According to rev-vdW-DF2//r²SCAN+rVV10, the reaction CH3(g) + H* → CH4(g) (abstraction by a radical) at a surface Si atom at a step's edge on H-covered 4H-SiC(000-1) with bilayer steps (2.62 nm² cell) (remark: r2SCAN+rVV10 missed its lab check on barriers) has an activation energy with respect to the adsorbed reactant of 0.07 eV, an ETS relative to separated reactants of -0.06 eV, an Ea,rev (from adsorbed products) of 1.01 eV and an overall energy barrier including desorption (largest rise from any state to a later one) of 0.15 eV.

At the rev-vdW-DF2 level, the band of the skeletal bend at N bonded to two C, Hf and Si (mixed with the skeletal bend at Si bonded to two C, N and O; one mode per cell) at the reacting site after the step O-H* + SiMe2(NMe2)2 → O-SiMe2(NMe2)* + HNMe2 on hydroxylated m-HfO2(-111) with 2.3 terminal and 2.3 bridging OH groups per nm² (1.3 nm² supercell) (remark: such values missed their lab check in r2SCAN+rVV10; the product may have lower forms) shows a harmonic frequency of 450 cm⁻¹.

According to PBEsol, the band of the bend of NH bonded to two Si (the higher in wavenumber of 2 such; one mode per cell) at the reacting site after the step N-H* + SiMe3(NMe2) → N-SiMe3* + HNMe2 on Si(100)-(2×1) surface made up of H–Si–Si–NH2 dimers with all NH2 groups on one side of the row (1.2 nm² supercell) (remark: not checked against measurements; the product may have lower forms; rough, from few k-points) has an IIR per cell (in-plane, x + y) of 49 km/mol.

At the r²SCAN+rVV10//rev-vdW-DF2 level, the reaction Ti(N(CH3)2)4* + H* → Ti(N(CH3)2)3* + HN(CH3)2* on Al-terminated γ-TiAl(110) (remark: this method puts whole depositions too far uphill; the slab's lower magnetic state isn't used) shows a ΔEr (each adsorbed species calculated separately) of -1.00 eV.

At the ωB97M-V//ωB97X-D3(BJ) level, the gas-phase dissociative electron attachment e⁻ + SiH(NHMe) → SiH + NHMe⁻ (remark: not checked against measurements) shows a 0 K thermochemical limit for the reaction of 3.97 eV.

According to B3LYP-D4/C-PCM, the third transition state in the aqueous cleavage of the Si-Si bond of SiH2(SiH3)-SiH3 (a cluster model of silicon) by HO2⁻ (keeping its O-O bond) (3 further explicit waters, etchant at 1 mol/L, associative path; at this point: H transfer) has an internuclear distance of the scissile Si–Si bond to the leaving group of 4.480 angstrom and a magnitude of the imaginary wavenumber of 616 cm⁻¹.

According to DD-PBE0 on HSE06 geometries, V_P in cubic indium phosphide (space group F-43m, No. 216) (charge +2, spin 1/2, about C3v symmetry, nucleus: In with 4 P at 2.55 to 2.59 Å, 3.98 Å from the atom with the most spin, mean of 6 alike) (remark: this charge is never the stable one) has a N↑ − N↓ in the atom's Voronoi cell of 0.005 electrons.

According to ωB97M-V//r²SCAN+rVV10, the reaction S-H* + SiMe3(NMe2) → S-SiMe3* + HNMe2 (first ligand exchange) on zinc-blende ZnS(110), with one H2S for each top Zn, a third of them split into SH and H (surface cell area 1.22 nm²) (remark: r2SCAN+rVV10 missed its lab check on barriers; a barrierless path may exist; a higher saddle may lie on the way; a lower path may exist; the reference surface relaxed to a lower form; the saddle covers only a later part of the step) has an activation barrier relative to the start of the reaction pathway of 2.95 eV, an ETS relative to separated reactants of 1.94 eV, an Ea,rev (from adsorbed products) of 1.12 eV and an overall energy barrier including desorption (largest rise from any state to a later one) of 2.95 eV.

According to ωB97M-V//ωB97X-D3(BJ), gaseous GaMe2(OSiH3) (name: dimethyl(siloxo)gallium) has a C 2p weight in the hole orbital created by vertical ionization of 54 %, an O 2p weight in the hole orbital created by vertical ionization of 24 %, a H 1s weight in the hole orbital created by vertical ionization of 10 %, a Ga 4p weight in the hole orbital created by vertical ionization of 5 % and an rms radius of the hole orbital for vertical ionization of 2.2 angstrom.

According to r2SCAN, wurtzite Al0.67Sc0.33N doped with Ti (6.25% of cation sites), charge-compensated by cation vacancies (2.08% of cation sites) (fully relaxed, single Al28Sc16Ti3N48 SQS) (remark: not checked against measurements) has a lattice parameter a of 3.317 angstrom and a c-axis lattice constant of 4.857 angstrom.

According to PBEsol, randomly placed Pd vacancies in hexagonal palladium silicide (space group P-62m, No. 189) (concentration 9% on the palladium sublattice, 5.8 per 100 sites overall) (remark: a cell changed shape, which a film might not allow) has a theoretical density of 9.11 g/cm^3 and a volume change relative to the perfect crystal with the same number of lattice sites (uncertainty at least 0.5 percentage points) of -2.7 %.

At the a mean-field microkinetic model on RPBE//rev-vdW-DF2 (worse than guessing on published processes) level, thermal ALD of RuAl on Al-terminated RuAl(100) using RuO4 and then Al(C2H5)3 (doses: 10 Pa for 2 s then 100 Pa for 10 s, with 5 s purges) (remark: this model missed its lab check; saturation is unsure, as dense layers rebuild the surface; no growth of RuAl, with solid Al2O3 favoured; that may be false, as this functional puts deposition too far uphill; not yet steady) shows a net Al growth per cycle at 300 °C of -0.022 atoms/nm² and a net Ru growth per cycle at 300 °C of 0.00 atoms/nm².